## LuScAs$_2$O$_8$ (I$\bar{4}$)
PBEsol results
cell volume per atom: 10.7 Å³/atom

## ordered In$_{0.25}$Ga$_{0.75}$Sb (Cm)
r²SCAN+D4+SOC results
remark: doubtful: it includes the strain energy of another functional's geometry
heat of formation: -0.20 eV per atom

## In$_2$MnZnF$_6$ (Fm$\bar{3}$m), under biaxial strain of -2% in the (110) plane
PBEsol results
maximum atom-resolved spin moment: 4.286 μ_B
elastic strain energy: 3.747 meV atom⁻¹
average of the two in-plane principal stresses (tension taken as positive): -2.142 GPa

## CaZrPbO$_5$ (P$\bar{1}$)
AM05 results
electron effective mass m*: 0.45 m_e